Simulation summary

Pm-3m RuAl(100) on I4/mmm Ba2SnO4(001) was studied in r2SCAN+rVV10 (remark: this method failed a lab check: work of separation), where its work of separation equals 1.38 J m⁻².
VN (100) [Fm-3m] grown on BaNb7O9 (001) [P4/mmm] was studied in r2SCAN+rVV10, where its work of separation equals 2.26 J m⁻², its shortest distance across the interface equals 2.16 Å and its contact potential difference (CPD) equals 0.676 eV.
GaN (100) [F-43m] grown on LiF (100) [Fm-3m] was studied in r2SCAN+rVV10, where its work of separation equals 1.08 J m⁻², its shortest distance across the interface equals 1.93 Å and its interface dipole potential step ΔV equals 1.52 eV.
R-3m KLaTe2(0001) on P21 Te2O5(10-1), fit 3 was studied in r2SCAN+rVV10, where its work of separation equals 0.752 J m⁻², its shortest distance across the interface equals 2.56 Å and its interface dipole potential step ΔV equals -3.41 eV.
Within r2SCAN+rVV10, La2O3 (01-11) [P-3m1] grown on CdP2 (100) [Pna2_1] is found to have a work of separation of 0.618 J m⁻², a shortest distance across the interface of 2.26 Å and an interface dipole potential step ΔV of -1.29 eV.
C2/m NbSb2(10-1) on Pm-3m ZrRh3(111) was studied in r2SCAN+rVV10, where its work of separation equals 2.63 J m⁻², its shortest distance across the interface equals 2.50 Å and its contact potential difference (CPD) equals 0.342 eV.
Within r2SCAN+rVV10, RbN3 (112) [I4/mcm] grown on MoSe2 (0001) [P6_3/mmc] is found to have a work of separation of 0.264 J m⁻², a shortest distance across the interface of 3.31 Å and an interface dipole potential step ΔV of -0.503 eV.
Within r2SCAN+rVV10, SrAg5 (0001) [P6/mmm] grown on TiSi2 (001) [Fddd], fit 2 is found to have a work of separation of 1.95 J m⁻², a shortest distance across the interface of 2.66 Å and a contact potential difference (CPD) of 0.643 eV.
the interface between Cr (110) and Al-ended 211 MAX-type V2AlC (0001) was studied in r2SCAN+rVV10, where its work of separation equals 3.95 J m⁻², its effective work of adhesion min(W_sep, 2γ_metal) equals 3.95 J m⁻², its wetting angle equals 74.9 ° and its separation between the metal and substrate slabs equals 2.28 Å.
Within r2SCAN+rVV10, FeCo (110) [Pm-3m] grown on Ag2SO4 (011) [Fddd] (remark: this method failed a lab check: work of separation) is found to have a work of separation of 1.74 J m⁻².
Within r2SCAN+rVV10, KErS2 (0001) [R-3m] grown on YF3 (101) [Pnma] is found to have a work of separation of 0.304 J m⁻², a shortest distance across the interface of 2.64 Å and an interface dipole potential step ΔV of -0.964 eV.
Within r2SCAN+rVV10, InGaSb2 (100) [P-4m2] [zincblende (110)] grown on AgAlTe2 (101) [I-42d] is found to have a work of separation of 0.510 J m⁻², a shortest distance across the interface of 2.70 Å and an interface dipole potential step ΔV of -0.252 eV.
Within r2SCAN+rVV10, LaS (100) [Fm-3m] grown on MgMoN2 (0001) [P6_3/mmc], fit 3 (remark: this method failed a lab check: work of separation) is found to have a work of separation of 0.969 J m⁻².
the interface between Mo (110) and Sr-ended orthorhombic perovskite-type SrHfO3 (010) was studied in r2SCAN+rVV10 (remark: this method failed a lab check: a work of adhesion's change between two substrates), where its work of separation equals 1.12 J m⁻², its effective work of adhesion min(W_sep, 2γ_metal) equals 1.12 J m⁻² and its wetting angle equals 132 °.
Within r2SCAN+rVV10, Ca3SnO (100) [Pm-3m] grown on ZnSiN2 (100) [Pna2_1] is found to have a work of separation of 1.73 J m⁻², a shortest distance across the interface of 1.66 Å and an interface dipole potential step ΔV of -1.74 eV.
InGa3N4 (010) [Cm] [wurtzite (11-20)] grown on AlP (100) [F-43m] was studied in r2SCAN+rVV10, where its work of separation equals 2.20 J m⁻², its shortest distance across the interface equals 1.85 Å and its interface dipole potential step ΔV equals -0.254 eV.
Within r2SCAN+rVV10, Ti5Al2C3 (0001) [R-3m] grown on InSb (111)A [F-43m] (remark: this method failed a lab check: work of separation) is found to have a work of separation of 3.01 J m⁻².
Within r2SCAN+rVV10, LaCuOS (102) [P4/nmm] grown on AlAs (110) [F-43m] is found to have a work of separation of 1.17 J m⁻², a shortest distance across the interface of 1.80 Å and an interface dipole potential step ΔV of -1.29 eV.
Fm-3m TbN(100) on Fd-3m Si(100) was studied in r2SCAN+rVV10, where its work of separation equals 1.40 J m⁻², its shortest distance across the interface equals 1.81 Å and its interface dipole potential step ΔV equals -2.25 eV.
Within r2SCAN+rVV10, AlGaAs2 (001) [P-4m2] [zincblende (100)] grown on TlCl (110) [Pm-3m], fit 3 is found to have a work of separation of 0.598 J m⁻², a shortest distance across the interface of 2.39 Å and an interface dipole potential step ΔV of 0.815 eV.
Nb2O5 (001) [C2/c] grown on CuInSe2 (110) [I-42d], fit 2 was studied in r2SCAN+rVV10, where its work of separation equals 0.410 J m⁻², its shortest distance across the interface equals 2.19 Å and its interface dipole potential step ΔV equals 0.608 eV.
SrTl (100) [Pm-3m] grown on BaWO4 (001) [I4_1/a] was studied in r2SCAN+rVV10 (remark: this method failed a lab check: work of separation), where its work of separation equals 0.792 J m⁻².
Within r2SCAN+rVV10, YB12 (111) [Fm-3m] grown on Au (111) [Fm-3m] is found to have a work of separation of 2.62 J m⁻², a shortest distance across the interface of 2.18 Å and a contact potential difference (CPD) of -0.482 eV.
CoSi (110) [P2_13] grown on Co (110) [Fm-3m] was studied in r2SCAN+rVV10, where its work of separation equals 4.54 J m⁻², its shortest distance across the interface equals 2.25 Å and its contact potential difference (CPD) equals 0.447 eV.
Within r2SCAN+rVV10, AlTi4N3 (0001) [P6_3/mmc] grown on ZrMo2O8 (20-1) [C2/c] (remark: this method failed a lab check: work of separation) is found to have a work of separation of 4.33 J m⁻².
Within r2SCAN+rVV10, Pm-3n Nb3Te(111) on Fm-3m Al(111) is found to have a work of separation of 3.20 J m⁻², a shortest distance across the interface of 2.70 Å and a contact potential difference (CPD) of -0.488 eV.
WS2 (0001) [P6_3/mmc] grown on LiO (0001) [P6_3/mmc] was studied in r2SCAN+rVV10, where its work of separation equals 0.416 J m⁻², its shortest distance across the interface equals 2.78 Å and its interface dipole potential step ΔV equals 1.16 eV.
the interface between Au (111) and rock salt-type CaO (001) was studied in r2SCAN+rVV10 (remark: this method failed a lab check: a work of adhesion's change between two substrates), where its work of separation equals 0.870 J m⁻², its effective work of adhesion min(W_sep, 2γ_metal) equals 0.867 J m⁻² and its wetting angle equals 107 °.
Within r2SCAN+rVV10, CdS (10-10) [P6_3mc] grown on Ba2ZnN2 (110) [I4/mmm], fit 3 is found to have a work of separation of 0.814 J m⁻², a shortest distance across the interface of 2.24 Å and an interface dipole potential step ΔV of 2.05 eV.
Within r2SCAN+rVV10, R-3c AlF3(01-12) on P63mc ZnO(10-10) is found to have a work of separation of 0.961 J m⁻², a shortest distance across the interface of 1.93 Å and an interface dipole potential step ΔV of 1.77 eV.
Im-3m K(110) on Ia-3 Y2O3(110) was studied in r2SCAN+rVV10 (remark: this method failed a lab check: work of separation), where its work of separation equals 0.574 J m⁻².
Within r2SCAN+rVV10, Pnma SnS(100) on R-3m KDyS2(10-14) is found to have a work of separation of 0.476 J m⁻², a shortest distance across the interface of 2.88 Å and an interface dipole potential step ΔV of 0.627 eV.